Computed values

We ran rev-vdW-DF2 on CH₂C(C)O adsorbed on the Mo(111) surface and found that its shortest bond from adsorbate C to surface Mo is 2.17 Å, its shortest bond from adsorbate O to surface Mo is 2.12 Å, its longest C-C bond length within the adsorbate is 1.46 Å, its C-H bond length within the adsorbate is 1.09 Å and its C-O bond length within the adsorbate is 1.38 Å.